Formula	Symmetry	measured	Theory	Shear elastic modulus [GPa]	Tensile modulus [GPa]	Poisson's ratio	Mass density [g/cm³]	Hydrostatic bulk modulus [GPa]	Universal elastic anisotropy index
Sr3Ca2Al9	R-3m	-	DFT (r2SCAN)	36.8	88.1	0.20	2.89	48.7	0.13
Bi₄V₂O₁₁	#1	-	r²SCAN+rVV10	17.4	44.3	0.27	6.43	31.0	1.1
TaS₂	#166	TaS2 (hexagonal): density 6.86 g/cm³ (298 K)	r²SCAN+rVV10	28.9	72.1	0.25	6.88	37.5	7.3
BaCaCuF₆	#74	-	DFT (r2SCAN)	17.8	49.5	0.39	4.46	68.8	13
beta-MoGe₂	-	density 8.91 g/cm³ (β, MoSi2 type, X-ray)	DFT (r2SCAN)	152	354	0.17	8.88	177	0.08
CoMn₂O₆	#12	-	r²SCAN+U+rVV10	47.6	118	0.24	4.75	41.8	15
TaRhP	Pnma	-	DFT (r2SCAN)	81.6	222	0.36	12.4	258	0.75
Li₃NdSb₂	#164	-	DFT (r2SCAN)	34.9	83.2	0.19	5.05	45.0	1.0